| formula | symmetry | system | method | surface energy γ [J/m^2] |
|---|---|---|---|---|
| (010)-oriented MgTiAu4 surface | Cmmm | slab thickness = 17.2 Å | DFT-PBEsol | 1.74 |
| (110)-oriented MgCdSSe surface | P4/mmm | slab thickness = 8.2 Å | DFT-r2SCAN | 0.34 |